We ran DFT-PBEsol on BeSnZnSe3 (P3m1) and found that its conduction-band effective mass is 0.36 m_e.
When HfO2 (P42/nmc) is calculated with HSE06@PBE, the calculated band gap is 6.5 eV. In experiments on HfO2 (amorphous), the band gap is 5.7 eV (electron energy loss spectroscopy).
We ran HSE03 on AuCu3-type PuAl3 (ε_biax = +4.5% in the (001) plane) (remark: doubtful: the cells may be in different spin or electronic states, so their differences needn't come from the stated change) and found that its electronic density of states near the Fermi level (within about 0.4 eV) is 0.365 states/eV per atom.
We ran DFT-r2SCAN on BeAg2GeSe4 (Ama2) and found that its crystal density is 5.425 g/cc, its average distance from each atom to its closest neighbor is 2.343 Å, its a-axis length is 8.548 Å, its b is 8.230 Å and its unit cell dimension c is 10.67 Å.
When C3S8 (P-1) (pressurized to 1 GPa) is calculated with PBEsol+D3, the mh* (harmonic average over directions) is 1.211 m_e.
When MnNi3Te2Se2 (Cmm2) is calculated with DFT-HSE06, the atomic volume is 20 Å³/atom.
When Rb2N2F (C2/m) (+1.2% shear strain between [001] and [010]) is calculated with DFT (LDA), the electronic density of states near the Fermi level (within about 0.2 eV) is 0.436 states/eV per atom, the strain energy is 0.147 meV/atom and the shearing stress (τ) is 0.204 GPa.
We ran DFT-PBEsol on SrCaSe4 (C2/m) and found that its electronic density of states near the Fermi level (within about 0.4 eV) is 0.350 states/eV per atom.
When SnReF6 (R-3) is calculated with DFT-HSE06 (remark: doubtful: it includes the strain energy of another functional's geometry), the E_form is -2.2 eV atom⁻¹.
We ran DFT (LDA) on CdAlBr5 (Immm) and found that its atomic volume is 29 Å³/atom.
When antimony(III) sulfide (P2_1/m) is calculated with DFT-PBEsol, the crystal density is 4.279 g/cc, the average distance from each atom to its closest neighbor is 2.532 Å, the a-axis length is 7.779 Å, the b is 3.833 Å, the unit cell dimension c is 8.961 Å and the conventional-cell β is 99.31 degrees. As measured, Sb2S3 (Pnma) has a density of 4.6 g/cm³ (293 K).
We ran DFT-r2SCAN on Re3Ru (Imm2) (ε_[001] = -1.2%, uniaxial) and found that its maximum first-shell Re–neighbour separation r_max is 2.756 Å and its mean transverse normal strain is 0.331 %.